{"compound": "NiFeTi2O6", "space_group": "P-1", "method": "r2SCAN+U", "density [g/cm³]": 4.90, "energy above competing phases [meV/atom]": 5}
{"compound": "FeCo3Pt2", "space_group": "Cmmm", "method": "r2SCAN meta-GGA", "density [g/cm³]": 13.43, "energy above competing phases [meV/atom]": 65, "cohesive energy [eV/atom]": 5.18, "states at Fermi level [per eV per atom]": 0.64}